DFT results

Crystal & Space group & Case & Theory & Remark & Result \\
\hline
gas-phase silylation Rh(hfac)(CO)2 + SiH4 → Rh(SiH3)(CO)2 + Hhfac & - & Hhfac: hexafluoroacetylacetone (enol), hfac: hexafluoroacetylacetonate & ωB97M-V//ωB97X-D3(BJ) & not checked against measurements; DFT didn't confirm the whole path; the saddle lies below the separated products; a lower saddle may exist; part of the path wasn't followed, so the barrier may be higher & transition-state enthalpy at 298 K (relative to the separated reactants, singlet path) 100.7 kJ/mol \\
Si_Sc substitutional defect at the Al3Sc(111)/Ru(0001) coincidence-lattice interface & - & interfacial solute density of one atom per 0.87 nm², 3:13 surface cells in coincidence at 16.1°, ruthenium layer strained by 2.7% and 2.7% & DFT-PBEsol & the same calculation in r2SCAN missed its lab check; an idealized interface, with no sites tried inside the Ru; the conductor would break within itself first & Rice-Wang change in the work of separation per solute atom (negative if embrittling) (solute on the Al3Sc fracture surface) 0.81 eV \\
amorphous indium gallium oxide (In:Ga = 1:1 in atomic ratio) with interstitial fluorine & - & charge state -1, F⁻ ion bound to Ga (1.99 Å) and Ga (2.07 Å) & DFT-r2SCAN & a learned potential made the glass & highest harmonic wavenumber of the defect's atoms, with the host held 374 cm-1; Bader charge of that F -0.81 e \\
decomposition of surface-bound IrCl3 to surface-bound IrCl2 and chlorine adatom on Ir(111) & - & - & r²SCAN+rVV10//rev-vdW-DF2 & this method puts whole depositions too far uphill; a bond is so stretched that an adsorbate may be little more than its pieces & reaction energy (each species adsorbed separately) -0.35 eV \\
shorted FeCAP made of (001)-oriented Pca21 HfO2 and (111)-oriented, titanium-terminated TiN electrodes & - & monodomain film of 6 cation layers, rocksalt TiN electrodes strained to the film lattice, sharp interfaces, P relative to cubic fluorite & r²SCAN+rVV10 & not checked against measurements & mean out-of-plane polar cation-anion offset in the bulk 0.29 Å \\
the aqueous cleavage of the Si-O bond of SiH(OSiH3)2-OSiH3 (a cluster model of hydrogen silsesquioxane) by OH⁻ & - & 3 further explicit waters, etchant at 1 mol/L, associative path & ωB97M-V/SMD//B3LYP-D4 & this method missed its lab check & gas-phase electronic part of the Gibbs energy barrier at 25 °C -75.1 kJ/mol; continuum solvation part of the Gibbs energy barrier at 25 °C 51.1 kJ/mol; zero-point part of the Gibbs energy barrier at 25 °C 3.4 kJ/mol; thermal enthalpy part of the Gibbs energy barrier at 25 °C -2.9 kJ/mol; entropic (-TΔS) part of the Gibbs energy barrier at 25 °C 62.3 kJ/mol \\
wurtzite Zn0.67Mg0.33O:Hf with 2.08% cation-site substitution and 2.08% of cation sites vacant for charge compensation & - & zero external stress, random alloy modelled by one Zn30Mg16HfO48 SQS & DFT-HSE06 & the same calculation in r2SCAN+rVV10 missed its lab check & optical permittivity perpendicular to c 3.31; optical permittivity along c 3.38 \\
nickel monosilicide & #62 & free-standing (100) nanofilm (thickness 0.77 nm), 12 atomic layers, Si termination top and bottom, bulk-truncated d12(Si–Ni) = 0.87 Å, ordered Cl adatoms (5.4 nm⁻²) on the top face only, 300 K, I ∥ [001] & DFT-r2SCAN & not checked against measurements & ballistic conductance per width (Fermi level shifted by -0.2 eV) 3.53 G₀/nm; ballistic conductance per width (Fermi level shifted by -0.1 eV) 3.32 G₀/nm; ballistic conductance per width (Fermi level shifted by +0.1 eV) 3.68 G₀/nm; ballistic conductance per width (Fermi level shifted by +0.2 eV) 3.52 G₀/nm \\
F atom elimination from Si(CF3)F2 upon gas-phase electron capture to leave the Si(CF3)F⁻ anion & - & - & ωB97M-V//ωB97X-D3(BJ) & not checked against measurements & thermochemical threshold energy at 0 K 3.55 eV \\
F on O's site in amorphous In-Ga oxide (In:Ga = 1:5) & - & at an O site originally bonded to Ga at 1.84 Å, Ga at 1.90 Å, Ga at 1.98 Å, Fermi level at the conduction band minimum, against ½F2 and ½O2 & DFT-r2SCAN & a learned potential made the glass; not checked against measurements; one site in one model; in a larger cell the conduction band may take its electrons & formation energy (charge -1) 1.15 eV \\
isolated slab with 5 metal-atom layers built from bulk P21/c Hf0.5Zr0.5O2 in the (-111) orientation & - & alternating Hf/Zr planes, under -3% in-plane biaxial strain, no adsorbates & r²SCAN+rVV10 & not checked against measurements; the k-mesh can miss a band edge & electron affinity (from the bulk band edge, face with the higher vacuum level) 3.11 eV; electron affinity (from the bulk band edge, face with the lower vacuum level) 3.03 eV \\
the reaction Ru(MeCp)2* → Ru(MeCp)* + (MeCp)* on Ru(0001) & - & - & harmonic transition-state theory on RPBE//rev-vdW-DF2 & the saddle is mainly another motion than the bond's breaking & log10 of the backward rate constant in s⁻¹ (300 °C, per site at unit coverages) -14.1; log10 of the reaction probability per collision from the gas (300 °C) -20.5 \\
gas-phase O⁺ formation via e⁻ + TiO → Ti + O⁺ + 2e⁻ & - & - & PBE0-D3(BJ)//ωB97X-D3(BJ) & not checked against measurements; a ground state's spin is unsure & thermochemical threshold energy at 0 K 20.75 eV \\
underdense amorphous InGaZnO4 of density 5.24 g/cm³ & - & Zn atom (bonded to 5 O; 2.73 Å from the defect) at interstitial H (charge -1; as H on metal; nearest metals Ga at 1.5 Å, Zn at 2.7 Å, Ga at 2.8 Å, Ga at 3.0 Å and In at 3.0 Å) & DFT-r2SCAN & not checked against measurements; a learned potential made the glass; usually not the lowest form at this charge; without the cell's charged background, about 0.2 eV higher per unit of positive charge; with the core hole its sign may differ & initial-state Zn 1s binding-energy shift (relative to its element's mean in the defect-free film) -0.57 eV; initial-state Zn 1s binding-energy shift (relative to the same atom without the defect) -0.12 eV \\
C diffusion in bulk fcc Ag & - & - & RPBE & the same calculation in r2SCAN missed its lab check & migration barrier of the interstitial C 0.71 eV \\
Mg-doped polar orthorhombic Hf0.5Zr0.5O2 (Pca2₁) with Mg on 3.12% of cation sites and charge-compensating vacancies on 1.56% of O sites & - & (111) film, +1% epitaxial strain, one Zr16Hf15MgO63 SQS supercell & r²SCAN+rVV10 & - & mean Born effective charge of Mg 2.26 e; mean Born effective charge of Hf 5.21 e; mean Born effective charge of Zr 5.30 e; mean Born effective charge of O -2.62 e \\
gas-phase dissociation FNO⁺ (in loosely held pieces) → NF + O⁺ & - & - & ωB97M-V//ωB97X-D3(BJ) & not checked against measurements & dissociation energy at 0 K 7.71 eV \\
Ni:HfO2 in the non-polar Pbcn phase, with Ni on 3.12% of cation sites and compensating V_O on 1.56% of O sites & - & zero external stress, random alloy modelled by one Hf31NiO63 SQS & DFT-PBEsol & not checked against measurements & computed band gap (counting any defect levels) 1.11 eV \\
exchange reaction ZrCl4(g) + SiH(CH3)3(g) → ZrHCl3(g) + SiCl(CH3)3(g) & - & - & transition-state theory with Eckart tunneling on ωB97M-V//ωB97X-D3(BJ) & not checked against measurements & log10 of the rate constant in cm³ molecule⁻¹ s⁻¹ (100 °C, high-pressure limit) -27.4; log10 of the rate constant in cm³ molecule⁻¹ s⁻¹ (200 °C, high-pressure limit) -24.7; log10 of the rate constant in cm³ molecule⁻¹ s⁻¹ (300 °C, high-pressure limit) -22.9; log10 of the rate constant in cm³ molecule⁻¹ s⁻¹ (400 °C, high-pressure limit) -21.7 \\
gas-phase dissociative electron attachment e⁻ + hfac → CF3CCHC(O)CF3 + O⁻ & - & parent molecule: the neutral radical of the hexafluoroacetylacetonato ligand & ωB97M-V//ωB97X-D3(BJ) & not checked against measurements & thermochemical threshold energy at 0 K 3.96 eV \\
isolated Ni adatom on H-passivated Si(111) with one H per top-layer Si atom & - & including reactions with the surface & DFT-PBEsol & the same calculation in r2SCAN+rVV10 missed its lab check; an atom lies within the surface; it reacts with the surface, and a lower structure may well be missing & binding energy against the free atom (positive if bound) 4.91 eV \\
wurtzite GaN & P63mc & Cd on Ga's site, charge -1, no free-carrier scattering, 1e20 defects/cm³ & HSE06 (partly with r²SCAN force constants) + T-matrix and Boltzmann transport & the same calculation in r2SCAN missed its lab check on dopants that give free carriers; the defect's scattering is probably a little low & lattice thermal conductivity at 300 K (perpendicular to c) 127 W/(m K); lattice thermal conductivity at 300 K (along c) 123 W/(m K) \\
two-atom system of uncharged F and Mn in free space & - & most stable electronic state found, E = 0 for the dissociated atoms & scalar-relativistic LDA & not checked against measurements & interaction energy (0.9 Å apart) 44.96 eV; interaction energy (1 Å apart) 25.96 eV; interaction energy (1.1 Å apart) 13.93 eV; interaction energy (1.2 Å apart) 5.296 eV; interaction energy (1.3 Å apart) 0.055 eV; interaction energy (1.4 Å apart) -2.943 eV \\
clean Ni(111) & - & surface Ni atom (bonded to 9 Ni; level with the surface's top heavy atom; one of 16 alike) & PBEsol ΔSCF on r²SCAN+rVV10 geometries & its calibration, in a metal, may not carry over; about the mean of a spin-split line & core-level Ni 2p3/2 binding energy (from the Fermi level, calibrated to one measured line) 851.74 eV \\
gas-phase oxidative addition RhCp + H2O → RhHCp(OH) & - & - & ωB97M-V//ωB97X-D3(BJ) & this method missed its lab check on transition metals' reaction enthalpies & reaction enthalpy at 298 K -86.5 kJ/mol; Gibbs energy of reaction at 100 °C and 1 bar -29.5 kJ/mol; Gibbs energy of reaction at 200 °C and 1 bar -13.9 kJ/mol; Gibbs energy of reaction at 300 °C and 1 bar 1.7 kJ/mol; Gibbs energy of reaction at 400 °C and 1 bar 17.1 kJ/mol \\
In4AsP3 & P-43m & N on P's site, an ordered alloy & DD-RSH-CAM & - & distance from the N atom to its nearest neighbour, In (charge 0) 2.24 Å; displacement of the N atom from the lattice site (charge 0) 0.00 Å \\
gas-phase reaction AgCp → Ag + Cp & - & - & PBE0-D3(BJ) & not checked against measurements & bond dissociation enthalpy at 298 K 143.7 kJ/mol; reaction entropy at 298 K and 1 bar 125 J/(mol K) \\
fluorine incorporated in place of oxygen in an amorphous oxide of In, Ga and Zn in the atomic ratio 2:1:1 & - & on the O site with neighbors Ga (1.86 Å), Ga (1.88 Å), Zn (2.10 Å) and In (2.14 Å) in the pristine host & HISS & a learned potential made the glass; not checked against measurements; one site in one model; includes a lasting rearrangement of the glass & transition level below conduction band (+1/-1) -1.27 eV \\
SiC & P63mc & interstitial Ni at the C core of the basal 30° Shockley partial, 4H polytype, Burgers vector 1/3⟨1-100⟩, line along ⟨11-20⟩, glide plane (0001), core structure: glide set, with its core atoms paired along the line, one defect per 12.3 Å of line & dielectric-dependent r²SCAN hybrid on r²SCAN geometries & the same calculation in r2SCAN missed its lab check in Si; the core shifts or is rebuilt, so it depends on the defects' spacing & binding energy to the dislocation (positive if they attract, charge 0) 1.91 eV \\
decomposition of surface-bound MoOCl3 to surface-bound MoCl3 and oxygen adatom on Mo(110) & - & - & RPBE//rev-vdW-DF2 & it probably has a faster way to split; further bonds break past the saddle & activation barrier from the adsorbed reactant 0.46 eV; energy of the transition state relative to the gas-phase reactant -2.72 eV \\
Cu3Au-type ScIr3 & - & single-crystalline, (110) top surface, in-plane current with I ⟂ [001], specularity parameter p = 0 at all surfaces & r²SCAN + a Boltzmann size-effect model & not checked against measurements; its bulk resistivity comes from a calculation that missed its lab check & thin-film resistivity at 295 K (5 nm thick) 26.5 μΩ cm; thin-film resistivity at 295 K (10 nm thick) 23.8 μΩ cm; thin-film resistivity at 295 K (20 nm thick) 22.5 μΩ cm \\
gas-phase dissociation HfH(iPr)3⁺ (rearranged) → Hf(iPr)3⁺ (rearranged) + H & - & - & ωB97M-V//ωB97X-D3(BJ) & not checked against measurements & dissociation energy at 0 K 1.19 eV \\